First-principles data

[harmonic transition-state theory on r2SCAN+rVV10//rev-vdW-DF2] bond scission of adsorbed CH₃C(CH)CHC(CH₃)CH₂O that gives CH₃C(C)CHC(CH₃)CH₂O* and H* on ruthenium (0001) (remark: the same calculation in rev-vdW-DF2 missed its lab check on barriers): decadic logarithm of the forward rate coefficient in s⁻¹ at 200 °C = 11.7, decadic logarithm of the forward rate coefficient in s⁻¹ at 300 °C = 12.0, decadic logarithm of the forward rate coefficient in s⁻¹ at 400 °C = 12.2, log10 of the reverse reaction rate per site in s⁻¹ at unit coverages and 300 °C = 7.4
[harmonic transition-state theory on r2SCAN+rVV10//rev-vdW-DF2] the reaction MoBr4* + Al* → MoBr3* + AlBr* on Mo(110) (remark: the same calculation in rev-vdW-DF2 missed its lab check on barriers; close to its periodic image, so may depend on the cell's size; a reactant or product has no intact minimum; further bonds break past the saddle): log10 k_fwd (s⁻¹ per site, unit coverages) at 200 °C = 7.2, log10 k_fwd (s⁻¹ per site, unit coverages) at 300 °C = 8.2, log10 k_fwd (s⁻¹ per site, unit coverages) at 400 °C = 8.8